Calculated properties

[r2SCAN] low quartz (SiO2), As–H complex (As_Si–H_i), charge 0, C1 symmetry, local vibrational mode: the 4th highest of 4, in a phonon gap (remark: may lie within the host's longitudinal optical band): fraction of the mode's kinetic energy localized on the defect's H atom = 0.27, normalised kinetic energy distribution (KED) weight of the O atom contributing more to the mode out of 2 nearby = 0.17, normalised kinetic energy distribution (KED) weight of the Si atom contributing more to the mode out of 2 nearby = 0.12, normalized kinetic energy distribution (KED) weight in the mode for a neighboring O atom 0.97 Å away from the defect's H = 0.11, normalised kinetic energy distribution (KED) weight of the O atom contributing less to the mode out of 2 nearby = 0.10, normalised kinetic energy distribution (KED) weight of the Si atom contributing less to the mode out of 2 nearby = 0.06
[r2SCAN] zincblende SiGe (space group F-43m), C at an interstitial site (C_i), an ordered alloy, charge +1, C2v symmetry, local vibrational mode: the 2nd highest of 4, mainly a stretch of Ge-C: fraction of the mode's kinetic energy localized on the defect's C atom = 0.88, kinetic energy fraction of the mode localized on a Ge neighbor at 1.87 Å from the defect C = 0.09, angle between ⟨100⟩ and the displacement of the defect C atom = 0 degrees
[r2SCAN] wurtzite AlN (space group P6_3mc), Sc–H complex (Sc_Al–H_i), charge -1, Cs symmetry, local vibrational mode: the highest of 3, mainly a stretch of Sc-H: fraction of the mode's kinetic energy localized on the defect's H atom = 0.98, angle of the mode eigenvector to the crystallographic c axis at the defect's hydrogen atom = 82 degrees
[r2SCAN] diamond cubic Si (space group Fd-3m), C–N complex (C_i–N_i), charge 0, Cs symmetry, local vibrational mode: the 6th highest of 6, mostly of atoms other than the defect's N and C: kinetic energy fraction of the mode localized on a Si neighbor at 1.77 Å from the defect N = 0.24, kinetic energy fraction of the mode localized on a Si neighbor at 1.74 Å from the defect N = 0.24, modal KE fraction (nearby Si, maximum of 4 values) = 0.10, modal KE fraction (nearby Si, 2nd highest value of 4) = 0.10, squared amplitude of the normalized mass-weighted eigenvector on a nearby Si atom (3rd largest value among 4 such atoms) = 0.09, modal KE fraction (nearby Si, 4th highest value of 4) = 0.09
[r2SCAN] beta-Si3N4, Ge–H complex (Ge_Si–H_i), charge -1, Cs symmetry, local vibrational mode: the highest of 2, mainly a stretch of N-H: fraction of the mode's kinetic energy localized on the defect's H atom = 0.94, normalized kinetic energy distribution (KED) weight in the mode for a neighboring N atom 1.01 Å away from the defect's H = 0.06, angle of the mode eigenvector to the crystallographic c axis at the defect's hydrogen atom = 90 degrees
[r2SCAN] Ge-I, Si–H complex (Si_Ge–H_i), at the measured lattice, charge -1, C3v symmetry, local vibrational mode: the highest of 3, mainly a stretch of Si-H (remark: the cell may be too small): fraction of the mode's kinetic energy localized on the defect's H atom = 0.98, fraction of the mode's kinetic energy localized on the defect's Si atom = 0.02, angle between ⟨111⟩ and the displacement of the defect H atom = 0 degrees
[r2SCAN] monoclinic InGaZnO4 (space group P2/m), Al–N complex (Al_Ga–N_O), Ga and Zn ordered in rows, charge +2, C1 but nearly Cs symmetry, local vibrational mode: the 3rd highest of 4 found about its light atoms, shared by the defect's Al and N (remark: the defect has a further local mode, which wasn't calculated): fraction of the mode's kinetic energy localized on the defect's N atom = 0.42, fraction of the mode's kinetic energy localized on the defect's Al atom = 0.33, kinetic energy distribution (KED) fraction for the more strongly contributing of 2 O atoms located 1.76 Å from the defect Al = 0.10, KE(O)/KE(mode) for O at 1.76 Å from defect Al (lower ratio of 2 such atoms) = 0.08
[r2SCAN] α-Al2O3 (space group R-3c), Zr on Al's site next to interstitial H, charge -2, C3 symmetry, local vibrational mode: the 2nd highest of 2, a bend or wag of H across its bonds to Al and Zr, 2-fold degenerate: fraction of the mode's kinetic energy localized on the defect's H atom = 0.91
[r2SCAN] 4H-SiC (space group P63mc), interstitial H next to interstitial H, 4H polytype, charge 0, C3v symmetry, local vibrational mode: the 2nd highest of 3, mainly a rattling of the whole H2 molecule, 2-fold degenerate: fractional contribution to the mode's kinetic energy from the defect's other hydrogen atom = 0.82, mode kinetic energy fraction on one of the two defect H atoms = 0.12
[r2SCAN] wurtzite GaN (space group P6_3mc), Mg–Sc complex (Mg_Ga–Sc_Ga), charge -1, Cs symmetry, local vibrational mode: the highest of 3, in a phonon gap: fraction of the mode's kinetic energy localized on the defect's Mg atom = 0.40, fractional contribution to the mode kinetic energy from a Sc atom in the neighbourhood of the defect = 0.14, modal KE fraction (nearby Ga, maximum of 3 values) = 0.09, modal KE fraction (nearby Ga, 2nd highest value of 3) = 0.09, normalized kinetic energy distribution (KED) weight in the mode for a neighboring N atom 2.03 Å away from the defect's Mg = 0.03, squared amplitude of the normalized mass-weighted eigenvector on a nearby Ga atom (3rd largest value among 3 such atoms) = 0.03
[r2SCAN] monoclinic ZrO2 (space group P2_1/c), H at an interstitial site (H_i), charge +1, C1 symmetry, local vibrational mode: the highest of 2, mainly a stretch of O-H: fraction of the mode's kinetic energy localized on the defect's H atom = 0.94, normalized kinetic energy distribution (KED) weight in the mode for a neighboring O atom 0.98 Å away from the defect's H = 0.06
[r2SCAN] bixbyite In2O3 (space group Ia-3), O interstitial (O_i), charge +1, C1 symmetry, local vibrational mode: the only one, mainly a stretch of O-O: fraction of the mode's kinetic energy localized on the defect's O atom = 0.50, normalised kinetic energy distribution (KED) weight in the mode for a neighbouring O atom 1.36 Å away from the defect's O = 0.49, angle between ⟨110⟩ and the displacement of the defect O atom = 16 degrees
[r2SCAN] monoclinic HfO2 (space group P21/c), interstitial H next to interstitial O, charge -1, C1 symmetry, local vibrational mode: the 2nd highest of 3, a bend or wag of H across its bond to O: fraction of the mode's kinetic energy localized on the defect's H atom = 0.95, fraction of the mode's kinetic energy localized on the defect's O atom = 0.03
[r2SCAN] beta-Ga2O3 (space group C2/m), interstitial N, charge -1, at a 3-fold site of O, Cs symmetry, local vibrational mode: the only one, mainly a stretch of O-N: normalized kinetic energy distribution (KED) weight in the mode for a neighboring O atom 1.43 Å away from the defect's N = 0.55, fraction of the mode's kinetic energy localized on the defect's N atom = 0.42
[r2SCAN] monoclinic HfZrO4 (space group Pc), C replacing O (C_O), polar orthorhombic phase, Hf and Zr in alternate (001) planes, charge +2, at a 4-fold site of O, C1 symmetry, local vibrational mode: the highest of 2, mainly a stretch of O-C: fraction of the mode's kinetic energy localized on the defect's C atom = 0.56, normalized kinetic energy distribution (KED) weight in the mode for a neighboring O atom 1.47 Å away from the defect's C = 0.35, normalized kinetic energy distribution (KED) weight in the mode for a neighboring O atom 1.50 Å away from the defect's C = 0.04
[r2SCAN] cubic BAs, H–H complex (H_i–H_i), charge 0, C3v symmetry, local vibrational mode: the 2nd highest of 6, mainly a stretch of As-H (remark: the cell may be too small): E_kin(atom)/E_kin(mode) for the defect H nearest to As = 0.98, displacement angle θ from ⟨111⟩ (defect H nearest As) = 0 degrees
[r2SCAN] molybdenite (MoS2) (space group P6_3/mmc), N–H complex (N_S–H_i), 2H polytype, at the measured lattice, charge 0, C3v symmetry, local vibrational mode: the 4th highest of 5, 2-fold degenerate: fraction of the mode's kinetic energy localized on the defect's N atom = 0.78, fraction of the mode's kinetic energy localized on the defect's H atom = 0.10, mode KE fraction on one Mo at 2.09 Å from defect N (max. of 3 values) = 0.04, kinetic energy fraction of the mode localized on the 2nd largest contributor of the 3 Mo neighbors at 2.09 Å from the defect N = 0.04, fraction of the mode's kinetic energy on a Mo atom 2.09 Å from the defect's N atom (3rd largest fraction among 3 such atoms) = 0.04
[r2SCAN] zincblende GaAs (space group F-43m), N replacing As (N_As), charge 0, Td symmetry, local vibrational mode: the only one, 3-fold degenerate: fraction of the mode's kinetic energy localized on the defect's N atom = 0.94
[r2SCAN] tetragonal HfSiO4 (space group I4_1/amd), vacancy–H complex (Vac_O–H_i), charge -3, C1 symmetry, local vibrational mode: the 2nd highest of 2: fraction of the mode's kinetic energy localized on the defect's H atom = 0.98, angle of the mode eigenvector to the crystallographic c axis at the defect's hydrogen atom = 66 degrees